Computed values

crystal  symmetry  system  theory  remark  result
YNiGa (010) surface  No. 62  slab thickness = 6.4 Å  rev-vdW-DF2  -  WF 3.95 eV
IrCo₂Al₄  No. 65  -  PBEsol+DMFT  -  largest long-lived d-shell local moment in the paramagnetic state 0.131 μB; maximum equal-time d-shell moment 1.347 μB; quasiparticle mass enhancement 1/Z 1.252
Sc₄Pd₂CuIn  No. 166  In_Pd⁰, 32-atom supercell  r²SCAN  -  maximum host-atom displacement 0.169 Å
Zr₆CN₂  No. 162  V_N⁰, 27-atom supercell  TM  -  density of states N(E) averaged over approximately EF ± 0.4 eV 0.838 states/eV per atom
Y₃Sc₂In₂N₇  No. 160  La_Y (site 1 of 3), 1 out of 9  LDA  -  calculated largest energy gap near the Fermi level 0.724 eV; calculated electronic gap between occupied and empty levels 0.724 eV
Ti₅Se₈  No. 12  S_Se (site 3 of 3), 1 out of 16  GFN1-xTB (tight binding)  doubtful: it relaxed to a cell whose proportions differ from the given one's by over 8%  density of states N(E) averaged over approximately EF ± 0.4 eV 2.499 states/eV per atom
ordered InAs₀.₅Sb₀.₅ (110) surface  No. 122  slab thickness = 11.2 Å  r²SCAN  -  VBM depth below vacuum 4.91 eV
AmCl₃ (americium(III) chloride)  No. 176  (101̄0) facet, slab thickness = 12.7 Å  GAM  doubtful  WF 7.09 eV
Y₆NiSn₂  No. 189  -  vdW-DF2  -  density of states N(E) averaged over approximately EF ± 0.4 eV 1.370 states/eV per atom
Cu₂ZrTe₃  No. 12  P_Te (next to 2 Cu and 2 Zr), 1 out of 12  r²SCAN  -  a 20.42 Å; b lattice parameter 4.050 Å; c-axis length 7.311 Å; mean dopant-site bond length (CN = 4) 2.415 Å; ΔV/V (per-atom volumes) -2.185 %
CdZn3S3Se  P3m1  neutral Zn vacancy (next to 4 S), 32-atom cell, from the pure elements  r²SCAN  -  defect formation enthalpy ΔHf 4.31 eV
RhPtAg  No. 129  Cu_Ag, x_Cu = 12.5%  GGA-PBEsol  -  density of states N(E) averaged over approximately EF ± 0.4 eV 0.936 states/eV per atom
Ti₃W₄  -  (0001) film, t_film ≈ 13 Å, surface ∥ parent {111}_cubic, outermost W → Ta  HSE06  -  WF 3.67 eV
RuPt (101̄1) surface  No. 166  slab thickness = 4.7 Å  HSE12s  -  density of states N(E) averaged over approximately EF ± 0.2 eV 0.841 states/eV per atom
copper molybdate-III  -  -  r²SCAN  not the ground state  highest spin moment of any atom 0.686 μB
Ba2As  I4/mmm  P substituting for As, 1 in 10  r²SCAN  -  ΔE_sub 0.35 eV
ZrS₃ (zirconium trisulfide)  No. 11  Mn_S (site 1 of 3), 1 out of 24  PET-OMat-S (machine-learned potential)  doubtful: it includes the strain energy of another functional's geometry  ΔE_sub 1.12 eV
LaHfSbO6  P312  (11-20) surface, 8.1 Å film  HSEsol  -  conduction band minimum below the vacuum level 3.62 eV
Sr₄Rh₂Au₂CN  No. 139  -  GGA-PBEsol  -  formation energy from the elements -0.51 eV/atom
ordered TiSi₁.₂₅Ge₀.₇₅  No. 8  -  GGA-PBEsol  -  formation energy from the elements -0.60 eV/atom
Ba3Sr2CaO6  P-62m  -  optB88-vdW  -  mh* (harmonic average over directions) 0.876 m_e
CsMnVCl6  P312  -  HSE06  -  highest spin moment of any atom 4.571 μB
ordered CsKTe₀.₅Se₀.₅  No. 74  -  GW (G0W0 from r2SCAN)  -  calculated Eg 3.59 eV
CoCu₂Al₂ (110) surface  No. 107  slab thickness = 6.3 Å  r²SCAN  -  surface energy γ 1.46 J m-2